{"compound": "AlMe2Cl adsorbed on bare diamond(100), with symmetric dimers (2×1)", "system": "molecular adsorbate, areal density 0.99 nm⁻²", "method": "r²SCAN+rVV10", "remark": "partly dissociated, with a bond stretched by over 18%; at best metastable, as a reacted form is lower in r2SCAN+rVV10", "adsorbate-induced shift of the vacuum level [eV]": -0.10}